First-principles data

| Formula | System | Method | Remark | O 1s XPS binding energy shift (initial-state approximation) referenced to the mean of all O sites in the defect-free film [eV] | Change in the atom's initial-state O 1s binding energy on introducing the defect [eV] |
|---|---|---|---|---|---|
| low-density amorphous structure of InGaZnO₄ at 4.75 grams per cubic centimetre | O atom (bonded to 2 Ga and 1 Zn; 3.94 Å from the defect) at interstitial H (charge -1; as a hydroxyl; nearest metals Zn at 2.6 Å, In at 2.8 Å, In at 2.8 Å, Zn at 2.9 Å and Zn at 3.1 Å) | r²SCAN | not checked against measurements; a learned potential made the glass; it may ionize in a larger cell; metals trap two of the electrons, and in HSE06 such forms are almost never as stable as charge +1; without the cell's charged background, about 0.2 eV higher per unit of positive charge; with the core hole its sign may differ | 0.48 | -0.13 |